Relaxed structures from a DFT study of Be on Ga's site next to Se on As's site in GaAs (F-43m)

They can include metastable forms and reference structures, such as a clean host or a free molecule. Learned potentials proposed many of the starting structures, and made any amorphous part.

A periodic cell (As127BeGa127Se), relaxed in HSE06:
256
Lattice="-11.3671 11.3671 11.3671 11.3671 -11.3671 11.3671 11.3671 11.3671 -11.3671" pbc="T T T"
Ga 11.401 8.581 -8.554
Ga 8.581 11.401 -8.555
As 7.107 7.107 -7.103
As 12.784 7.122 -7.119
As 9.95 9.95 -7.11
As 7.122 12.784 -7.12
Ga 5.684 5.684 -5.682
Ga 11.369 5.697 -5.693
Ga 8.532 8.533 -5.687
Ga 5.697 11.369 -5.693
As 7.102 4.263 -4.261
As 12.787 4.269 -4.268
As 4.262 7.102 -4.261
As 9.946 7.107 -4.263
As 7.107 9.946 -4.263
As 4.269 12.787 -4.268
Ga 5.677 2.843 -2.838
Ga 11.367 2.847 -2.845
Ga 17.057 2.84 -2.841
Ga 2.843 5.677 -2.838
Ga 8.524 5.685 -2.843
Ga 14.213 5.683 -2.844
Ga 5.685 8.525 -2.843
Ga 11.37 8.527 -2.844
Ga 2.846 11.367 -2.845
Ga 8.527 11.37 -2.844
Ga 5.683 14.213 -2.844
Ga 2.84 17.057 -2.841
As 7.102 1.422 -1.42
As 12.786 1.424 -1.421
As 18.481 1.428 -1.398
As 4.242 4.242 -1.413
As 9.946 4.264 -1.421
As 15.635 4.26 -1.42
As 1.421 7.102 -1.42
As 7.097 7.098 -1.42
As 12.79 7.103 -1.421
As 4.263 9.946 -1.421
As 9.945 9.945 -1.421
As 1.423 12.786 -1.421
As 7.103 12.791 -1.421
As 4.26 15.635 -1.42
As 1.428 18.481 -1.398
Be 0.024 0.023 0.024
Ga 5.677 0.003 0.003
Ga 11.365 0 0
Ga 2.798 2.798 -0.018
Ga 8.524 2.842 -0.001
Ga 14.211 2.841 0
Ga 0.003 5.677 0.003
Ga 5.67 5.67 -0.002
Ga 11.368 5.683 -0.002
Ga 2.842 8.524 -0.001
Ga 8.522 8.522 -0.003
Ga 0 11.366 0
Ga 5.683 11.369 -0.002
Ga 2.841 14.211 0
As 21.408 1.323 1.323
As 1.323 21.408 1.323
As 7.102 -1.42 1.422
As 12.786 -1.421 1.424
As 18.481 -1.398 1.428
As 4.251 1.419 1.419
As 9.946 1.423 1.423
As 15.633 1.422 1.422
As 1.419 4.251 1.419
As 7.101 4.26 1.421
As 12.789 4.263 1.422
As -1.42 7.102 1.422
As 4.26 7.101 1.421
As 9.946 7.103 1.419
As 1.423 9.946 1.423
As 7.103 9.946 1.419
As -1.422 12.786 1.424
As 4.263 12.789 1.422
As 1.422 15.633 1.422
As -1.399 18.481 1.428
Ga 5.677 -2.839 2.843
Ga 11.367 -2.845 2.847
Ga 17.057 -2.841 2.84
Ga 2.798 -0.018 2.798
Ga 8.524 -0.001 2.842
Ga 14.21 0 2.841
Ga -0.018 2.798 2.798
Ga 5.675 2.836 2.836
Ga 11.368 2.844 2.844
Ga 17.062 2.842 2.842
Ga -2.839 5.677 2.843
Ga 2.836 5.675 2.836
Ga 8.524 5.682 2.839
Ga 14.213 5.682 2.842
Ga -0.001 8.524 2.842
Ga 5.682 8.524 2.839
Ga 11.369 8.524 2.837
Ga -2.846 11.367 2.847
Ga 2.844 11.368 2.844
Ga 8.523 11.369 2.837
Ga 0 14.211 2.841
Ga 5.682 14.213 2.842
Ga -2.841 17.057 2.84
Ga 2.842 17.062 2.842
As 4.242 -1.414 4.242
As -1.414 4.242 4.242
As 7.102 -4.261 4.263
As 12.787 -4.268 4.269
As 9.946 -1.421 4.264
As 15.635 -1.42 4.26
As 1.419 1.419 4.251
As 7.101 1.421 4.26
As 12.789 1.422 4.264
As 4.261 4.261 4.261
As 9.945 4.268 4.268
As 15.634 4.261 4.262
As -4.261 7.102 4.263
As 1.421 7.101 4.26
As 7.103 7.104 4.262
As 12.789 7.107 4.264
As -1.422 9.946 4.264
As 4.268 9.946 4.268
As 9.947 9.947 4.257
As -4.268 12.787 4.269
As 1.421 12.789 4.264
As 7.107 12.789 4.264
As -1.42 15.635 4.26
As 4.261 15.634 4.262
Ga 5.684 -5.683 5.684
Ga 11.369 -5.693 5.697
Ga 2.843 -2.838 5.677
Ga 8.524 -2.843 5.685
Ga 14.213 -2.844 5.683
Ga 0.003 0.003 5.677
Ga 5.67 -0.002 5.671
Ga 11.368 -0.002 5.683
Ga -2.839 2.843 5.677
Ga 2.836 2.836 5.675
Ga 8.524 2.839 5.682
Ga 14.213 2.842 5.683
Ga -5.683 5.684 5.684
Ga -0.003 5.67 5.67
Ga 5.681 5.681 5.681
Ga 11.373 5.687 5.687
Ga -2.843 8.525 5.685
Ga 2.839 8.524 5.682
Ga 8.528 8.528 5.673
Ga -5.693 11.369 5.697
Ga -0.002 11.369 5.683
Ga 5.687 11.373 5.688
Ga 11.365 11.365 5.679
Ga -2.844 14.213 5.683
Ga 2.842 14.213 5.683
As 7.107 -7.103 7.108
As 12.783 -7.119 7.122
As 4.262 -4.261 7.102
As 9.946 -4.264 7.107
As 1.421 -1.42 7.102
As 7.097 -1.42 7.098
As 12.79 -1.422 7.104
As -1.42 1.422 7.102
As 4.26 1.421 7.101
As 9.946 1.419 7.103
As -4.261 4.263 7.102
As 1.421 4.26 7.101
As 7.103 4.262 7.104
As 12.789 4.264 7.107
As -7.103 7.107 7.107
As -1.42 7.098 7.098
As 4.262 7.104 7.104
As 9.937 7.113 7.114
As -4.264 9.946 7.107
As 1.419 9.946 7.103
As 7.113 9.937 7.113
As -7.12 12.784 7.122
As -1.422 12.791 7.103
As 4.264 12.789 7.107
Ga 8.532 -5.687 8.533
Ga 5.685 -2.843 8.525
Ga 11.37 -2.844 8.527
Ga 2.842 -0.001 8.524
Ga 8.522 -0.003 8.522
Ga -0.001 2.842 8.524
Ga 5.682 2.839 8.524
Ga 11.369 2.837 8.524
Ga -2.843 5.685 8.525
Ga 2.839 5.682 8.524
Ga 8.528 5.673 8.528
Ga -5.688 8.533 8.533
Ga -0.003 8.522 8.522
Ga 5.672 8.528 8.528
Ga 11.412 8.5 8.5
Ga -2.844 11.37 8.527
Ga 2.837 11.369 8.524
Ga 8.5 11.412 8.5
Ga 11.401 -8.554 8.581
Ga -8.555 11.401 8.581
As 7.107 -4.264 9.947
As 4.263 -1.421 9.946
As 9.945 -1.422 9.945
As 1.423 1.423 9.946
As 7.103 1.419 9.946
As -1.422 4.264 9.946
As 4.267 4.268 9.946
As 9.947 4.257 9.948
As -4.264 7.107 9.947
As 1.419 7.103 9.946
As 7.113 7.113 9.937
As -1.422 9.945 9.945
As 4.257 9.947 9.948
As 9.95 -7.11 9.95
As -7.11 9.95 9.95
Se 10.011 10.011 10.011
Ga 8.581 -8.555 11.401
Ga 5.697 -5.693 11.37
Ga 2.846 -2.845 11.367
Ga 8.527 -2.844 11.37
Ga 0 0 11.366
Ga 5.683 -0.002 11.369
Ga -2.846 2.847 11.367
Ga 2.844 2.844 11.368
Ga 8.523 2.837 11.369
Ga -5.693 5.697 11.369
Ga -0.002 5.683 11.369
Ga 5.687 5.687 11.373
Ga 11.365 5.679 11.365
Ga -2.844 8.527 11.37
Ga 2.837 8.524 11.369
Ga 8.5 8.5 11.412
Ga -8.555 8.581 11.401
Ga 5.679 11.365 11.365
As 7.122 -7.12 12.784
As 4.269 -4.268 12.788
As 1.423 -1.421 12.787
As 7.103 -1.422 12.791
As -1.422 1.424 12.787
As 4.263 1.422 12.789
As -4.268 4.269 12.788
As 1.421 4.264 12.789
As 7.107 4.264 12.79
As -7.12 7.122 12.784
As -1.422 7.103 12.791
As 4.264 7.107 12.789
Ga 5.683 -2.844 14.213
Ga 2.841 0 14.211
Ga 0 2.841 14.211
Ga 5.682 2.842 14.213
Ga -2.844 5.683 14.213
Ga 2.842 5.683 14.213
As 4.26 -1.42 15.635
As 1.422 1.422 15.633
As -1.42 4.26 15.635
As 4.261 4.262 15.634
Ga 2.84 -2.841 17.057
Ga -2.841 2.84 17.057
Ga 2.842 2.842 17.062
As 1.428 -1.398 18.482
As -1.399 1.428 18.481
As 1.323 1.323 21.408

A periodic cell (As127BeGa127Se), relaxed in DD-r2SCAN (8.6% exact exchange):
256
Lattice="-11.3151 11.3151 11.3151 11.3151 -11.3151 11.3151 11.3151 11.3151 -11.3151" pbc="T T T"
As 12.637 9.99 -9.992
Ga 11.348 8.539 -8.513
Ga 8.539 11.349 -8.513
As 7.074 7.075 -7.07
As 12.725 7.089 -7.085
As 9.904 9.904 -7.077
As 7.088 12.726 -7.085
Ga 5.658 5.658 -5.656
Ga 11.317 5.67 -5.666
Ga 8.493 8.494 -5.661
Ga 5.67 11.317 -5.666
As 7.069 4.243 -4.241
As 12.729 4.249 -4.248
As 4.243 7.07 -4.241
As 9.9 7.074 -4.244
As 7.074 9.901 -4.244
As 4.249 12.729 -4.248
Ga 5.651 2.83 -2.825
Ga 11.314 2.833 -2.832
Ga 16.978 2.827 -2.828
Ga 2.829 5.651 -2.825
Ga 8.485 5.659 -2.83
Ga 14.147 5.657 -2.83
Ga 5.658 8.486 -2.83
Ga 11.317 8.488 -2.83
Ga 2.833 11.315 -2.832
Ga 8.487 11.318 -2.83
Ga 5.656 14.148 -2.83
Ga 2.827 16.979 -2.828
As 7.069 1.415 -1.413
As 12.727 1.417 -1.415
As 18.396 1.421 -1.392
As 4.224 4.224 -1.407
As 9.9 4.244 -1.415
As 15.563 4.241 -1.413
As 1.415 7.07 -1.413
As 7.065 7.066 -1.413
As 12.731 7.071 -1.415
As 4.244 9.9 -1.415
As 9.899 9.9 -1.415
As 1.416 12.728 -1.415
As 7.07 12.732 -1.415
As 4.24 15.563 -1.413
As 1.421 18.397 -1.392
Be 0.028 0.029 0.029
Ga 5.651 0.003 0.004
Ga 11.313 0 0.001
Ga 2.787 2.788 -0.017
Ga 8.484 2.829 0
Ga 14.145 2.828 0
Ga 5.645 5.645 -0.002
Ga 0.003 5.651 0.004
Ga 11.316 5.657 -0.002
Ga 2.828 8.485 0
Ga 8.483 8.483 -0.003
Ga 0 11.314 0.001
Ga 5.656 11.317 -0.002
Ga 2.828 14.146 0
As 21.305 1.323 1.323
As 7.069 -1.413 1.415
As 12.727 -1.415 1.417
As 18.396 -1.393 1.421
As 4.232 1.413 1.413
As 9.9 1.416 1.417
As 15.561 1.416 1.416
As 1.412 4.232 1.413
As 7.068 4.241 1.415
As 12.73 4.244 1.415
As -1.414 7.07 1.415
As 4.24 7.069 1.415
As 9.9 7.071 1.413
As 1.416 9.9 1.417
As 7.07 9.9 1.413
As -1.415 12.728 1.417
As 4.243 12.731 1.415
As 1.415 15.561 1.416
As -1.393 18.397 1.421
Ga 5.651 -2.826 2.83
Ga 11.314 -2.832 2.834
Ga 16.978 -2.828 2.828
Ga 2.787 -0.018 2.788
Ga 8.484 -0.001 2.829
Ga 14.145 0 2.828
Ga -0.018 2.788 2.788
Ga 5.649 2.823 2.823
Ga 11.316 2.831 2.831
Ga 16.983 2.829 2.829
Ga 2.823 5.649 2.823
Ga -2.826 5.651 2.83
Ga 8.485 5.656 2.826
Ga 14.147 5.657 2.83
Ga -0.001 8.485 2.829
Ga 5.655 8.485 2.826
Ga 11.316 8.485 2.824
Ga -2.833 11.315 2.834
Ga 2.83 11.316 2.831
Ga 8.484 11.317 2.824
Ga 0 14.146 2.828
Ga 5.656 14.148 2.83
Ga -2.829 16.979 2.828
Ga 2.829 16.983 2.829
As 7.069 -4.241 4.243
As 12.729 -4.248 4.25
As 4.224 -1.408 4.225
As 9.9 -1.415 4.244
As 15.563 -1.413 4.241
As 1.412 1.413 4.232
As 7.068 1.415 4.241
As 12.73 1.415 4.244
As -1.408 4.224 4.225
As 4.241 4.242 4.242
As 9.899 4.248 4.248
As 15.562 4.242 4.242
As -4.242 7.07 4.243
As 1.414 7.069 4.241
As 7.07 7.071 4.243
As 12.73 7.074 4.245
As -1.415 9.9 4.244
As 4.247 9.9 4.248
As 9.901 9.902 4.238
As -4.249 12.729 4.25
As 1.415 12.731 4.244
As 7.074 12.731 4.245
As -1.414 15.563 4.241
As 4.242 15.562 4.242
Ga 5.645 -0.002 5.646
Ga 2.823 2.823 5.65
Ga -0.003 5.645 5.646
Ga 8.488 8.489 5.646
Ga 5.658 -5.657 5.659
Ga 11.317 -5.666 5.671
Ga 2.829 -2.826 5.652
Ga 8.485 -2.83 5.659
Ga 14.147 -2.831 5.657
Ga 0.003 0.003 5.652
Ga 11.316 -0.002 5.657
Ga -2.826 2.83 5.652
Ga 8.485 2.826 5.656
Ga 14.147 2.829 5.657
Ga -5.657 5.658 5.659
Ga 5.654 5.655 5.655
Ga 11.32 5.66 5.661
Ga -2.831 8.486 5.659
Ga 2.825 8.485 5.656
Ga -5.667 11.317 5.671
Ga -0.002 11.317 5.657
Ga 5.66 11.321 5.661
Ga 11.312 11.313 5.654
Ga -2.831 14.148 5.657
Ga 2.829 14.148 5.657
As 7.074 -7.071 7.075
As 12.725 -7.086 7.089
As 4.243 -4.241 7.07
As 9.9 -4.244 7.075
As 1.415 -1.413 7.07
As 7.065 -1.413 7.066
As 12.731 -1.415 7.071
As -1.414 1.415 7.07
As 4.24 1.415 7.069
As 9.9 1.413 7.071
As -4.242 4.243 7.07
As 1.414 4.241 7.069
As 7.07 4.242 7.071
As 12.73 4.244 7.075
As -7.071 7.075 7.075
As -1.414 7.066 7.066
As 4.242 7.071 7.071
As 9.891 7.079 7.08
As -4.245 9.901 7.075
As 1.412 9.9 7.071
As 7.079 9.891 7.08
As -7.086 12.726 7.089
As -1.416 12.732 7.071
As 4.244 12.731 7.075
Ga 11.348 -8.513 8.54
Ga 8.493 -5.661 8.494
Ga 5.658 -2.83 8.486
Ga 11.317 -2.831 8.488
Ga 2.828 -0.001 8.485
Ga 8.483 -0.003 8.484
Ga -0.001 2.829 8.485
Ga 5.655 2.826 8.485
Ga 11.316 2.824 8.485
Ga 8.488 5.646 8.489
Ga -2.831 5.659 8.486
Ga 2.825 5.656 8.485
Ga -5.662 8.494 8.494
Ga -0.004 8.483 8.484
Ga 5.646 8.488 8.489
Ga 11.359 8.459 8.459
Ga -8.514 11.349 8.54
Ga -2.831 11.318 8.488
Ga 2.824 11.317 8.485
Ga 8.458 11.359 8.459
As 9.904 -7.077 9.905
As 7.074 -4.244 9.901
As 4.244 -1.415 9.901
As 9.899 -1.415 9.9
As 1.416 1.416 9.901
As 7.07 1.413 9.901
As -1.415 4.244 9.901
As 4.247 4.248 9.9
As 9.901 4.237 9.902
As -4.245 7.074 9.901
As 1.412 7.071 9.901
As 7.079 7.079 9.891
As -7.078 9.904 9.905
As -1.416 9.9 9.9
As 4.237 9.902 9.902
As 12.637 -9.992 9.991
Se 9.959 9.96 9.96
Ga 8.539 -8.513 11.349
Ga 5.67 -5.666 11.318
Ga 2.833 -2.832 11.315
Ga 8.487 -2.831 11.318
Ga 0 0 11.314
Ga 5.656 -0.002 11.317
Ga -2.833 2.833 11.315
Ga 2.83 2.831 11.317
Ga 8.484 2.824 11.317
Ga -5.667 5.67 11.318
Ga -0.002 5.657 11.317
Ga 5.66 5.66 11.321
Ga 11.312 5.653 11.313
Ga -8.514 8.539 11.349
Ga -2.831 8.488 11.318
Ga 2.824 8.485 11.317
Ga 5.653 11.313 11.313
Ga 8.458 8.459 11.36
As 7.088 -7.086 12.726
As 4.249 -4.248 12.729
As 1.416 -1.415 12.728
As 7.07 -1.415 12.732
As -1.415 1.417 12.728
As 4.243 1.415 12.731
As -4.249 4.249 12.729
As 1.415 4.244 12.731
As 7.074 4.244 12.731
As -7.086 7.089 12.726
As -1.416 7.071 12.732
As 4.244 7.074 12.731
Ga 5.656 -2.831 14.148
Ga 2.828 0 14.146
Ga 0 2.828 14.146
Ga 5.656 2.829 14.148
Ga -2.831 5.657 14.148
Ga 2.829 5.657 14.148
As 4.24 -1.413 15.564
As 1.415 1.416 15.562
As -1.414 4.241 15.564
As 4.242 4.242 15.562
Ga 2.827 -2.828 16.979
Ga -2.829 2.827 16.979
Ga 2.829 2.829 16.984
As 1.421 -1.393 18.397
As -1.393 1.421 18.397

A periodic cell (As127BeGa127Se), relaxed in r2SCAN:
256
Lattice="-11.3357 11.3357 11.3357 11.3357 -11.3357 11.3357 11.3357 11.3357 -11.3357" pbc="T T T"
As 12.659 10.01 -10.012
Ga 11.369 8.555 -8.529
Ga 8.555 11.37 -8.529
As 7.087 7.088 -7.083
As 12.748 7.102 -7.099
As 9.922 9.922 -7.09
As 7.101 12.749 -7.099
Ga 5.668 5.669 -5.666
Ga 11.337 5.681 -5.677
Ga 8.509 8.509 -5.671
Ga 5.68 11.338 -5.677
As 12.752 4.257 -4.256
As 9.918 7.087 -4.251
As 7.087 9.919 -4.251
As 4.257 12.752 -4.256
As 7.082 4.251 -4.249
As 4.25 7.083 -4.249
Ga 5.661 2.835 -2.83
Ga 11.335 2.839 -2.837
Ga 17.009 2.833 -2.833
Ga 2.834 5.662 -2.83
Ga 8.501 5.669 -2.835
Ga 14.173 5.667 -2.836
Ga 5.669 8.501 -2.835
Ga 11.338 8.503 -2.835
Ga 2.838 11.335 -2.837
Ga 8.503 11.339 -2.835
Ga 5.667 14.173 -2.836
Ga 2.832 17.01 -2.833
As 7.082 1.418 -1.415
As 12.751 1.42 -1.417
As 18.429 1.424 -1.394
As 4.231 4.232 -1.41
As 15.591 4.249 -1.416
As 9.918 4.252 -1.417
As 1.417 7.083 -1.415
As 7.078 7.078 -1.416
As 12.755 7.084 -1.417
As 4.251 9.918 -1.417
As 9.917 9.918 -1.417
As 1.419 12.751 -1.417
As 7.083 12.755 -1.417
As 4.248 15.592 -1.416
As 1.424 18.43 -1.394
Be 0.027 0.027 0.027
Ga 5.661 0.003 0.004
Ga 11.334 0 0.001
Ga 2.792 2.792 -0.018
Ga 8.5 2.834 0
Ga 14.171 2.833 0
Ga 0.003 5.661 0.004
Ga 5.655 5.655 -0.002
Ga 11.337 5.667 -0.002
Ga 2.833 8.5 0
Ga 8.498 8.499 -0.003
Ga 0 11.334 0.001
Ga 5.667 11.337 -0.002
Ga 2.833 14.171 0
As 21.345 1.323 1.324
As 7.082 -1.416 1.418
As 12.751 -1.417 1.42
As 18.43 -1.395 1.425
As 4.239 1.415 1.416
As 9.918 1.419 1.419
As 15.589 1.418 1.419
As 1.415 4.24 1.416
As 7.081 4.249 1.418
As 12.754 4.252 1.418
As -1.416 7.083 1.418
As 4.248 7.082 1.417
As 9.918 7.084 1.415
As 1.418 9.918 1.419
As 7.083 9.918 1.415
As -1.418 12.751 1.42
As 4.251 12.754 1.418
As 1.418 15.59 1.419
As -1.395 18.43 1.425
Ga 5.661 -2.831 2.835
Ga 11.335 -2.837 2.839
Ga 17.009 -2.833 2.833
Ga 2.792 -0.018 2.793
Ga 8.5 -0.001 2.834
Ga 14.171 0 2.834
Ga -0.019 2.792 2.793
Ga 5.659 2.828 2.829
Ga 11.336 2.836 2.836
Ga 17.014 2.834 2.834
Ga -2.831 5.662 2.835
Ga 2.828 5.66 2.829
Ga 8.5 5.666 2.831
Ga 14.173 5.667 2.835
Ga -0.001 8.5 2.834
Ga 5.666 8.501 2.831
Ga 11.337 8.5 2.829
Ga -2.838 11.335 2.839
Ga 2.835 11.337 2.836
Ga 8.499 11.338 2.829
Ga 0 14.171 2.834
Ga 5.666 14.174 2.835
Ga -2.834 17.01 2.833
Ga 2.834 17.014 2.835
As 4.231 -1.41 4.232
As 15.591 -1.416 4.249
As 1.415 1.415 4.24
As 7.081 1.417 4.249
As -1.41 4.232 4.232
As 4.249 4.249 4.25
As 1.417 7.082 4.249
As 9.919 9.92 4.245
As -1.416 15.592 4.249
As 12.752 -4.256 4.257
As 7.082 -4.249 4.251
As 9.918 -1.417 4.252
As 12.754 1.418 4.252
As 15.59 4.25 4.25
As 9.918 4.256 4.256
As -4.249 7.083 4.251
As 7.083 7.084 4.251
As 12.754 7.087 4.252
As -1.418 9.918 4.252
As 4.255 9.918 4.256
As -4.257 12.752 4.258
As 1.417 12.754 4.252
As 7.087 12.754 4.252
As 4.249 15.591 4.25
Ga 5.668 -5.667 5.669
Ga 11.337 -5.677 5.681
Ga 2.835 -2.831 5.662
Ga 8.501 -2.835 5.669
Ga 14.173 -2.836 5.668
Ga 0.003 0.003 5.662
Ga 5.655 -0.002 5.656
Ga 11.337 -0.002 5.668
Ga -2.831 2.835 5.662
Ga 2.828 2.828 5.66
Ga 8.5 2.831 5.667
Ga 14.173 2.834 5.667
Ga -5.667 5.668 5.669
Ga -0.003 5.655 5.656
Ga 5.665 5.665 5.665
Ga 11.341 5.671 5.671
Ga -2.836 8.501 5.669
Ga 2.83 8.501 5.667
Ga 8.504 8.504 5.657
Ga -5.678 11.338 5.681
Ga -0.002 11.337 5.668
Ga 5.67 11.342 5.671
Ga 11.333 11.334 5.664
Ga -2.836 14.173 5.668
Ga 2.834 14.174 5.667
As 7.087 -7.083 7.088
As 12.748 -7.099 7.102
As 9.918 -4.252 7.088
As 4.25 -4.249 7.083
As 1.417 -1.416 7.083
As 7.078 -1.416 7.079
As 12.755 -1.418 7.084
As -1.416 1.418 7.083
As 4.248 1.417 7.082
As 9.918 1.415 7.084
As 1.417 4.249 7.082
As -4.249 4.251 7.083
As 7.083 4.25 7.084
As 12.754 4.252 7.088
As -7.084 7.088 7.088
As -1.416 7.078 7.079
As 4.25 7.084 7.084
As 9.909 7.092 7.092
As -4.252 9.919 7.088
As 1.415 9.918 7.084
As 7.092 9.909 7.093
As -7.1 12.749 7.102
As -1.418 12.755 7.084
As 4.251 12.754 7.088
Ga 8.509 -5.672 8.509
Ga 5.669 -2.835 8.502
Ga 11.338 -2.836 8.504
Ga 2.833 -0.001 8.501
Ga 8.498 -0.003 8.499
Ga -0.001 2.834 8.501
Ga 5.666 2.831 8.501
Ga 11.337 2.829 8.5
Ga -2.836 5.669 8.501
Ga 2.83 5.666 8.501
Ga 8.504 5.656 8.504
Ga -5.672 8.509 8.51
Ga -0.004 8.499 8.499
Ga 5.656 8.504 8.504
Ga 11.381 8.474 8.474
Ga -2.836 11.339 8.504
Ga 2.829 11.338 8.5
Ga 8.473 11.381 8.474
Ga 11.369 -8.529 8.556
Ga -8.53 11.37 8.556
As 9.922 -7.09 9.923
As 7.087 -4.252 9.919
As 4.251 -1.417 9.919
As 9.917 -1.418 9.918
As 1.418 1.419 9.919
As 7.083 1.415 9.919
As 9.919 4.245 9.92
As -1.418 4.252 9.919
As 4.255 4.256 9.918
As -4.252 7.087 9.919
As 1.414 7.084 9.919
As 7.092 7.092 9.909
As -7.091 9.923 9.923
As -1.418 9.918 9.918
As 4.244 9.92 9.92
As 12.658 -10.012 10.01
Se 9.979 9.979 9.98
Ga 5.68 -5.677 11.338
Ga 2.838 -2.837 11.336
Ga 8.503 -2.836 11.339
Ga 0 0 11.335
Ga 5.667 -0.002 11.338
Ga -2.838 2.839 11.336
Ga 2.835 2.836 11.337
Ga 8.499 2.829 11.338
Ga -5.677 5.681 11.338
Ga -0.002 5.667 11.338
Ga 5.67 5.671 11.342
Ga 11.333 5.664 11.334
Ga -2.836 8.503 11.339
Ga 2.829 8.5 11.338
Ga 5.663 11.334 11.334
Ga 8.555 -8.53 11.37
Ga 8.473 8.474 11.382
Ga -8.53 8.555 11.37
As 7.101 -7.099 12.749
As -7.099 7.102 12.749
As 4.257 -4.256 12.752
As 1.419 -1.417 12.751
As 7.083 -1.418 12.756
As -1.418 1.42 12.751
As 4.251 1.418 12.754
As -4.256 4.257 12.752
As 1.417 4.252 12.754
As 7.087 4.252 12.755
As -1.418 7.084 12.755
As 4.251 7.087 12.755
Ga 5.667 -2.836 14.174
Ga 2.833 0 14.172
Ga 0 2.833 14.172
Ga 5.666 2.834 14.174
Ga -2.836 5.668 14.174
Ga 2.834 5.667 14.174
As 4.248 -1.416 15.592
As 1.418 1.418 15.59
As -1.416 4.249 15.592
As 4.249 4.25 15.591
Ga 2.832 -2.833 17.01
Ga -2.834 2.833 17.01
Ga 2.834 2.834 17.015
As 1.424 -1.395 18.43
As -1.395 1.424 18.43
